Computed values

With PET-MAD-S 1.6 (machine-learned potential), we obtain for Mg2La2Pd in No. 139 (-1.5% (001) biaxial strain) (remark: without LO-TO splitting) an ω_max(Γ) of 223 cm-1.